Compound, Space group, Functional, Result
PN4H8Cl, Pbcn, r2SCAN+rVV10, field gradient Vzz (P) 1.73 ×10²¹ V/m²; field gradient's asymmetry (P) 0.07; field gradient Vzz (Cl) 1.03 ×10²¹ V/m²; field gradient's asymmetry (Cl) 0.92; quadrupole coupling size (Cl) 2.03 MHz; highest NQR line (Cl) 1.15 MHz
ZnGa4, P4/mmm, r2SCAN meta-GGA, energy of formation 0.1 eV per atom
PbHfCl6, P-31c, r2SCAN+rVV10 shifted to the HSE06 gap, onset of direct absorption at 1 per μm 4.98 eV; calculated onset above band gap 0.03 eV; onset of direct absorption at 10 per μm 4.99 eV; direct absorption at 589 nm 0.00 per μm; efficiency of an ideal solar cell 0.5 μm thick by direct absorption 0.0 %
CoPtP, P4/nmm, r2SCAN meta-GGA, absorption of a small sphere in water (400 to 700 nm) 13 μm²/μm³; absorption of a small sphere in water (700 to 1350 nm) 5.7 μm²/μm³
KCeSiS4, P21, r2SCAN+rVV10, field gradient Vzz (K) 0.84 ×10²¹ V/m²; field gradient's asymmetry (K) 0.42; quadrupole coupling size (K) 1.22 MHz; highest NQR line (K) 0.630 MHz; field gradient Vzz (Si) -1.10 ×10²¹ V/m²; field gradient's asymmetry (Si) 0.49
CuPuCl4, C2/c, r2SCAN+rVV10, site moments (Pu) 4.71 μB
LiCrAl6, P4/mmm, r2SCAN meta-GGA, volume 15 Å³ per atom
Nb2V3Fe, P63/mmc, r2SCAN meta-GGA, permittivity at 633 nm (ε1) 3.3; permittivity at 633 nm (ε2) 37
MgAlIO6, P-31c, r2SCAN meta-GGA, energy above hull 0.0 meV/atom; cohesive energy 4.41 eV/atom; density 4.79 g/cm³; formation energy with spin-orbit coupling -1.773 eV/atom
CmSbO4, P21/c, r2SCAN meta-GGA, mean electron mass 0.45 electron masses
ordered K1.5Na0.5MgSn, Pm, r2SCAN meta-GGA, calculated least direct gap with spin-orbit coupling 0.50 eV
Mg3MnCo2, Fd-3m, r2SCAN meta-GGA, net moment 0.0 μB per atom